Calculations on the gas-phase dissociative ionization e⁻ + AlMe2(OEt) → AlMe2⁺ + OEt + 2 e⁻ with PBE0-D3(BJ)//ωB97X-D3(BJ) (remark: not checked against measurements; a structure keeps a stray imaginary mode) yield a reaction threshold energy from thermochemistry at 0 K of 10.88 eV.
With CCSD(T)//ωB97X-D3(BJ), we obtain for the gas-phase dissociative ionization e⁻ + MnH(CO)3 → Mn(CO)3⁺ + H + 2 e⁻ (remark: not checked against measurements; some of this molecule's thresholds have a large triples correction; a ground state's spin is unsure; spin-contaminated) a reaction threshold energy from thermochemistry at 0 K of 9.14 eV.
Calculations on the gas-phase dissociative ionization e⁻ + SiHMe3 → SiMe3⁺ + H + 2 e⁻ with ωB97M-V//ωB97X-D3(BJ) (remark: not checked against measurements) yield a reaction threshold energy from thermochemistry at 0 K of 10.10 eV.
Calculations on the electron-induced dipolar dissociation of gaseous NHCl2 into H⁻ and NCl2⁺ with B2GP-PLYP-D3(BJ)//ωB97X-D3(BJ) (remark: not checked against measurements) yield a reaction threshold energy from thermochemistry at 0 K of 12.78 eV.
With B2GP-PLYP-D3(BJ)//ωB97X-D3(BJ), we obtain for the gas-phase dissociative electron attachment e⁻ + Ti(SiH3)(OMe)3 → Ti(OMe)3 + SiH3⁻ (remark: not checked against measurements) a reaction threshold energy from thermochemistry at 0 K of 0.94 eV.
With B2GP-PLYP-D3(BJ)//ωB97X-D3(BJ), we obtain for the gas-phase electron-impact dissociative ionization HfF4(OH2) + e⁻ → H2O⁺ + HfF4 + 2e⁻ (remark: not checked against measurements) a reaction threshold energy from thermochemistry at 0 K of 13.24 eV.
Calculations on the gas-phase ion-pair formation e⁻ + TaCl4(dmp) → TaCl4⁻ + dmp⁺ (rearranged) + e⁻ (dmp: 3-dimethylaminopropyl) with PBE0-D3(BJ)//ωB97X-D3(BJ) (remark: not checked against measurements; a ground state's spin is unsure) yield a reaction threshold energy from thermochemistry at 0 K of 6.37 eV.
Calculations on the gas-phase ion-pair formation e⁻ + InMe2(NMe2) → InMe2⁺ + NMe2⁻ + e⁻ with PBE0-D3(BJ)//ωB97X-D3(BJ) (remark: not checked against measurements) yield a reaction threshold energy from thermochemistry at 0 K of 7.95 eV.
Calculations on the gas-phase electron-impact dissociative ionization C2HF + e⁻ → F⁺ + C2H + 2e⁻ (parent molecule: fluoroacetylene) with B2GP-PLYP-D3(BJ)//ωB97X-D3(BJ) (remark: this method's mean absolute error is over its lab check's limit) yield a reaction threshold energy from thermochemistry at 0 K of 22.99 eV.
With B2GP-PLYP-D3(BJ)//ωB97X-D3(BJ), we obtain for dissociative electron attachment to gas-phase C2F3 yielding F⁻ and C2F2 (parent molecule: trifluorovinyl radical) (remark: not checked against measurements) a reaction threshold energy from thermochemistry at 0 K of -0.28 eV.
Calculations on dissociative ionization of gaseous Ir(OAc)2 by electron impact to give Ir(OAc), rearranged OAc⁺ and 2 outgoing electrons with PBE0-D3(BJ)//ωB97X-D3(BJ) (remark: not checked against measurements; a ground state's spin is unsure) yield a reaction threshold energy from thermochemistry at 0 K of 12.84 eV.
Calculations on the gas-phase ion-pair formation e⁻ + AlMe2(StBu) → AlMe2⁺ + StBu⁻ + e⁻ with r²SCAN-D4//ωB97X-D3(BJ) (remark: not checked against measurements) yield a reaction threshold energy from thermochemistry at 0 K of 8.13 eV.
Calculations on the gas-phase ion-pair formation e⁻ + Al(OEt) → Al⁺ + OEt⁻ + e⁻ with CCSD(T)//ωB97X-D3(BJ) (remark: not checked against measurements) yield a reaction threshold energy from thermochemistry at 0 K of 9.38 eV.
With PBE0-D3(BJ)//ωB97X-D3(BJ), we obtain for the gas-phase electron-impact dissociative ionization GeFBr2 + e⁻ → Br⁺ + GeFBr + 2e⁻ (remark: not checked against measurements) a reaction threshold energy from thermochemistry at 0 K of 13.21 eV.
Calculations on the electron-induced dipolar dissociation of gaseous ReO3F into O⁻ and ReO2F⁺ with PBE0-D3(BJ)//ωB97X-D3(BJ) (remark: not checked against measurements) yield a reaction threshold energy from thermochemistry at 0 K of 14.66 eV.
Calculations on the gas-phase dissociative electron attachment e⁻ + ZrF(OH)3 → ZrF(OH)2 + OH⁻ with r²SCAN-D4//ωB97X-D3(BJ) (remark: not checked against measurements) yield a reaction threshold energy from thermochemistry at 0 K of 3.69 eV.